Calculated properties

rhombohedral ordered Zn$_{0.5}$Hg$_{0.5}$TiO$_3$ (R3, rhombohedral) | MS2 (remark: doubtful: it includes the strain energy of another functional's geometry) | energy of mixing from ZnTiO3 and HgTiO3 in the R-3 structure: 16.81 meV/atom